First-principles data

tetragonal Ta2Ag2BaO7 in I4/mmm was studied in DFT-r2SCAN, where its electron mass (in the ab plane) equals 0.79 m_e and its electron mass (along c) equals 0.43 m_e. Within r2SCAN+rVV10, hexagonal CaSHBr in P6_3mc is found to have an electron mass (in the ab plane) of 0.72 m_e and an electron mass (along c) of 1.6 m_e. monoclinic CuTl2AsO4 in P2_1 was studied in DFT-r2SCAN, where its electron mass (at 7° from [10−1]) equals 0.47 m_e, its electron mass (along b) equals 0.73 m_e and its electron mass (at 25° from [101]) equals 1.5 m_e. orthorhombic Li8Sb2Po in Immm was studied in DFT-r2SCAN, where its electron mass (along a) equals 0.29 m_e, its electron mass (along c) equals 0.37 m_e and its electron mass (along b) equals 0.65 m_e.